Computed values

Formula & Symmetry & Theory & Calculated band gap [eV] \\
\hline
Ge2ScSbTe5 & Cm & DFT (PBE) & 0.30 \\